monoclinic LiAgAl2S4 (#7) by GGA-PBE -> calculated density 2.94 g/cm3, formation energy with respect to competing phases -1 meV/atom, atomization energy per atom 3.94 eV/atom
Heusler Ni2FeAl by r²SCAN -> calculated density 7.17 g/cm3, atomization energy per atom 4.74 eV/atom, DOS at EF 0.961 per eV per atom